{"compound": "hexafluoroacetylacetone (enol) adsorbed on GaN(0001), with OH on three in four of the top Ga atoms and H2O on the rest", "system": "0.95 intact molecules per nm²", "method": "r2SCAN+rVV10", "remark": "not checked against measurements; the slab has an unscreened polarization field; the surface is metastable, as it has a lower form; at best metastable, as a reacted form is lower in r2SCAN+rVV10", "Ead (negative values indicate attraction to the surface) [eV]": -0.80}
{"compound": "NH2 adsorbed on GaAs(110), with one OH on each top Ga and one H on each top As", "system": "coverage 0.74 per nm², intact", "method": "ωB97M-V//r2SCAN+rVV10", "remark": "not checked against measurements; the surface is metastable, as it has a lower form; at best metastable, as a reacted form is lower in r2SCAN+rVV10; a bond of the surface opens", "Ead (negative values indicate attraction to the surface) [eV]": -0.98}
{"compound": "adsorbed WCl5 on rutile TiO2(110) after fluorination to 5.2 terminal plus 5.2 bridging F per nm²", "system": "0.87 intact molecules per nm²", "method": "r2SCAN+rVV10", "remark": "not checked against measurements; a self-trapped state could be lower; the gap nearly closes, so it's sensitive to the cell and method; depends on the slab's thickness; the surface is metastable, as it has a lower form", "Ead (negative values indicate attraction to the surface) [eV]": -1.24}
{"compound": "atomic Cl adsorbed on Si-terminated NiSi2(111) precovered with 10.4 Si per nm²", "system": "surface cell area 1.15 nm²", "method": "r2SCAN+rVV10//rev-vdW-DF2", "remark": "the same calculation in rev-vdW-DF2 missed its lab check on clean surfaces", "adsorption energy, with more negative values meaning stronger binding [eV]": -3.85, "change in E_ads with respect to the pristine surface (positive = less strongly bound) [eV]": -0.18}
{"compound": "adsorbed ScI3 on Al3Sc(111) (mixed Al/Sc termination, I precoverage 5.2 nm⁻²)", "system": "surface cell area 1.16 nm²", "method": "optB88-vdW//rev-vdW-DF2", "remark": "the same calculation in rev-vdW-DF2 missed its lab check on clean surfaces; an adsorbed state may be short-lived", "adsorption energy, with more negative values meaning stronger binding [eV]": -0.84, "change in E_ads with respect to the pristine surface (positive = less strongly bound) [eV]": 2.81}
{"compound": "RuCp2 adsorbed on bare C54-TiSi2(001)", "system": "0.64 intact molecules per nm²", "method": "optB88-vdW", "remark": "not checked against measurements; partly dissociated, with a bond stretched by over 18%; the thin slab distorts; the surface is metastable, as it has a lower form; a bond of the surface opens", "Ead (negative values indicate attraction to the surface) [eV]": -2.70}
{"compound": "SiH3N(CH3)2 on Ru/Si-terminated CsCl-type RuSi(110) precovered with 7.2 Cl atoms per square nanometre", "system": "surface cell area 0.97 nm²", "method": "r2SCAN+rVV10//rev-vdW-DF2", "remark": "the same calculation in rev-vdW-DF2 missed its lab check on clean surfaces; the surface itself rearranges; the layer rearranges into a higher form than its reference, and a lower one may exist", "adsorption energy, with more negative values meaning stronger binding [eV]": -1.32}
{"compound": "Mo(N(CH3)2)4 adsorbed on Mo(321) precovered with 10.8 NH per nm²", "system": "surface cell area 1.67 nm²", "method": "optB88-vdW//rev-vdW-DF2", "remark": "the same calculation in rev-vdW-DF2 missed its lab check on clean surfaces", "adsorption energy, with more negative values meaning stronger binding [eV]": -0.89}
{"compound": "AlH(CH3)Cl on the θ-CuAl2(101) surface terminated by Al and Cu", "method": "rev-vdW-DF2", "remark": "this method missed its lab check", "adsorption energy, with more negative values meaning stronger binding [eV]": -1.46, "ΔE_form (ref. Al(s), CH4(g), HCl(g), H2(g)) [eV]": -1.49}
{"compound": "ZrCl4 adsorbed on the hydroxylated (1-102) surface of α-Al2O3 carrying 4.1 terminal and 4.1 bridging OH per nm²", "system": "0.82 intact molecules per nm²", "method": "RPBE-D3//r2SCAN+rVV10", "remark": "not checked against measurements; a bond of the surface opens", "Ead (negative values indicate attraction to the surface) [eV]": -2.65}
{"compound": "AsH3 adsorbed on fluorinated bixbyite In2O3(111), with 3.4 bridging F per nm²", "system": "coverage 0.56 per nm², intact", "method": "rev-vdW-DF2//r2SCAN+rVV10", "remark": "not checked against measurements", "Ead (negative values indicate attraction to the surface) [eV]": -0.59}
{"compound": "CH3CH2OH adsorbed on Rh(111) precovered with 1.9 (EtCp) per nm²", "system": "1.57 nm² cell", "method": "RPBE//rev-vdW-DF2", "remark": "the same calculation in rev-vdW-DF2 missed its lab check on clean surfaces", "adsorption energy, with more negative values meaning stronger binding [eV]": 0.10}
{"compound": "Hf(NEtMe)4 adsorbed on bare rutile SnO2(110)", "system": "0.58 intact molecules per nm²", "method": "RPBE-D3//r2SCAN+rVV10", "remark": "not checked against measurements; partly dissociated, with a bond stretched by over 18%; depends on the slab's thickness; at best metastable, as a reacted form is lower in r2SCAN+rVV10", "Ead (negative values indicate attraction to the surface) [eV]": -2.80}
{"compound": "MoOCl* on Si-terminated Mo3Si(110) precovered with 14.8 Si*/nm²", "system": "surface cell area 1.35 nm²", "method": "optB88-vdW//rev-vdW-DF2", "remark": "the same calculation in rev-vdW-DF2 missed its lab check on clean surfaces; an adsorbed state may be short-lived; the layer has a lower arrangement that the search missed", "adsorption energy, with more negative values meaning stronger binding [eV]": -5.04, "change in E_ads with respect to the pristine surface (positive = less strongly bound) [eV]": 0.05}
{"compound": "SiH3N(CH3)2 on the Si-terminated (10-12) surface of NbSi2 precovered with 16.9 Nb/nm²", "system": "surface cell area 1.53 nm²", "method": "rev-vdW-DF2", "remark": "this method missed its lab check on clean surfaces; the surface itself rearranges; the layer rearranges into a lower form than its reference; an adsorbed state may be short-lived; it may split as it lands; the layer is metastable", "adsorption energy, with more negative values meaning stronger binding [eV]": -3.18}
{"compound": "SiH4 adsorbed on Cl-precovered Ru(0001) with 5.9 Cl atoms per nm²", "system": "surface cell area 1.02 nm²", "method": "RPBE//rev-vdW-DF2", "remark": "the same calculation in rev-vdW-DF2 missed its lab check on clean surfaces; a pose with a barely broken bond is lower; an adsorbed state may be short-lived; only a state on top of the layer, and a chemisorbed one may have been missed; it may split as it lands", "adsorption energy, with more negative values meaning stronger binding [eV]": 0.14}
{"compound": "atomic Br adsorbed on Si-terminated TaSi2(10-12) precovered with 7.9 Br per nm²", "system": "surface cell area 1.53 nm²", "method": "optB88-vdW//rev-vdW-DF2", "remark": "the same calculation in rev-vdW-DF2 missed its lab check on clean surfaces; the surface itself rearranges; the layer rearranges into a higher form than its reference, and a lower one may exist; an adsorbed state may be short-lived; the layer has a lower arrangement that the search missed; may include a further rebuilding of the surface", "adsorption energy, with more negative values meaning stronger binding [eV]": -1.63, "change in E_ads with respect to the pristine surface (positive = less strongly bound) [eV]": 1.49}
{"compound": "SiH3(NiPr2) on Si(110) terminated by one H atom per surface Si atom", "system": "0.80 intact molecules per nm²", "method": "HSE06-D3//r2SCAN+rVV10", "remark": "not checked against measurements", "Ead (negative values indicate attraction to the surface) [eV]": -0.55}
{"compound": "Ni(tmeda)Cl2 adsorbed on Ni/Si-terminated NiSi(111) precovered with 5.2 CH3 per nm²", "system": "1.54 nm² cell, tmeda: tetramethylethylenediamine", "method": "rev-vdW-DF2", "remark": "this method missed its lab check on clean surfaces", "adsorption energy, with more negative values meaning stronger binding [eV]": -0.61}
{"compound": "CH3 on acac-precovered (2.5 nm⁻²) Al-terminated RuAl(100)", "system": "1.61 nm² cell, acac: acetylacetonate", "method": "optB88-vdW//rev-vdW-DF2", "remark": "the same calculation in rev-vdW-DF2 missed its lab check on clean surfaces", "adsorption energy, with more negative values meaning stronger binding [eV]": -2.37}
{"compound": "EtSH adsorbed on bare tetragonal SrTiO3(001), SrO-ended", "system": "0.83 intact molecules per nm²", "method": "rev-vdW-DF2//r2SCAN+rVV10", "remark": "not checked against measurements; the real surface's reconstruction is left out; at best metastable, as a reacted form is lower in r2SCAN+rVV10", "Ead (negative values indicate attraction to the surface) [eV]": -0.59}
{"compound": "Ni(dmap)2 adsorbed on Al/Ni-terminated NiAl(110) precovered with 7.3 CH3 per nm²", "system": "1.64 nm² cell, dmap: 1-dimethylamino-2-propoxide", "method": "RPBE//rev-vdW-DF2", "remark": "the same calculation in rev-vdW-DF2 missed its lab check on clean surfaces", "adsorption energy, with more negative values meaning stronger binding [eV]": 0.37}
{"compound": "SiMe3(NMe2) adsorbed on α-cristobalite SiO2(101) with 4.9 OCH3 per nm²", "system": "coverage 0.61 per nm², intact", "method": "rev-vdW-DF2//r2SCAN+rVV10", "remark": "not checked against measurements; at best metastable, as a reacted form is lower in r2SCAN+rVV10", "Ead (negative values indicate attraction to the surface) [eV]": -0.38}
{"compound": "SiH3(NMe2) adsorbed on AlN(10-10), with one NH2 on each top Al and one H on each top N", "system": "coverage 1.08 per nm², intact", "method": "r2SCAN+rVV10", "remark": "not checked against measurements", "Ead (negative values indicate attraction to the surface) [eV]": -0.45}
{"compound": "Zr(NMe2)4 adsorbed on Ge(100)-(2×1), with one OH and one H on each dimer, and every OH on the same side of the row", "system": "0.78 intact molecules per nm²", "method": "rev-vdW-DF2//r2SCAN+rVV10", "remark": "not checked against measurements; at best metastable, as a reacted form is lower in r2SCAN+rVV10", "Ead (negative values indicate attraction to the surface) [eV]": -1.16}
{"compound": "MoO2Cl2 on fluorinated cubic bixbyite Y2O3(111) at 9.3 F nm⁻²", "system": "0.52 intact molecules per nm²", "method": "rev-vdW-DF2//r2SCAN+rVV10", "remark": "not checked against measurements; one of several forms of this termination", "Ead (negative values indicate attraction to the surface) [eV]": -1.74}
{"compound": "Al(C2H5)2F adsorbed on Al-terminated D023-ZrAl3(110)", "method": "optB88-vdW//rev-vdW-DF2", "remark": "the same calculation in rev-vdW-DF2 missed its lab check; some starts fell apart, so it may be short-lived", "adsorption energy, with more negative values meaning stronger binding [eV]": -1.69, "ΔE_form (ref. Al(s), CH4(g), HF(g), H2(g)) [eV]": -0.43}
{"compound": "SiH3Cl adsorbed on Si-terminated PtSi(011) (axes b < a < c) precovered with 5.1 F per nm²", "system": "1.58 nm² cell", "method": "r2SCAN+rVV10//rev-vdW-DF2", "remark": "the same calculation in rev-vdW-DF2 missed its lab check on clean surfaces", "adsorption energy, with more negative values meaning stronger binding [eV]": -0.41, "change in E_ads with respect to the pristine surface (positive = less strongly bound) [eV]": -0.06}
{"compound": "Cl* on F-precovered, Si-terminated tetragonal MoSi2(112) (16.9 F/nm²)", "system": "surface cell area 1.24 nm²", "method": "optB88-vdW//rev-vdW-DF2", "remark": "the same calculation in rev-vdW-DF2 missed its lab check on clean surfaces; the surface itself rearranges; the layer rearranges into a higher form than its reference, and a lower one may exist; the layer has a lower arrangement that the search missed; may include a further rebuilding of the surface", "adsorption energy, with more negative values meaning stronger binding [eV]": -2.48, "change in E_ads with respect to the pristine surface (positive = less strongly bound) [eV]": 1.28}
{"compound": "MeOH adsorbed on 4H-SiC(000-1), with one H on each top C atom", "system": "1.02 intact molecules per nm²", "method": "r2SCAN+rVV10", "remark": "not checked against measurements", "Ead (negative values indicate attraction to the surface) [eV]": -0.25}
{"compound": "O2* on Ir(211) at an acac precoverage of 1.6 nm⁻²", "system": "1.82 nm² cell, acac: acetylacetonate", "method": "r2SCAN+rVV10//rev-vdW-DF2", "remark": "the same calculation in rev-vdW-DF2 missed its lab check on clean surfaces; an adsorbed state may be short-lived; only a state on top of the layer, and a chemisorbed one may have been missed; the layer has a lower arrangement that the search missed; the search may have missed a lower arrangement of the layer", "adsorption energy, with more negative values meaning stronger binding [eV]": -0.08}
{"compound": "atomic I adsorbed on Si-terminated MnP-type RhSi(011) (axes b < a < c) precovered with 8.2 I per nm²", "system": "surface cell area 1.58 nm²", "method": "rev-vdW-DF2", "remark": "this method missed its lab check on clean surfaces; the layer rearranges into a higher form than its reference, and a lower one may exist", "adsorption energy, with more negative values meaning stronger binding [eV]": -1.26, "change in E_ads with respect to the pristine surface (positive = less strongly bound) [eV]": 1.31}